{"formula": "amorphous InGaZnO4 of low density (4.75 g/cm³)", "case": "Zn atom (bonded to 4 O; 2.38 Å from the defect) at interstitial H (charge +1; as a hydroxyl; nearest metals Zn at 2.4 Å, Zn at 2.4 Å, Ga at 2.7 Å, In at 2.9 Å and Zn at 3.4 Å)", "xc": "HSE06 on r²SCAN geometries", "remark": "such values missed their lab check; a learned potential made the glass", "⁶⁷Zn C_Q [MHz]": 31.6}